rhombohedral NbMo7 [R-3m, No. 166], Zr_Nb, on 1 of 4 sublattice sites; r2SCAN+SOC; D(E) averaged from about 0.4 eV below to about 0.4 eV above EF 0.499 states/eV per atom